Simulation summary

Compound; Space group; Functional; Net magnetic moment [μB/atom]
Ag8SrBa3Si4S16; No. 22; r²SCAN+rVV10; 0.00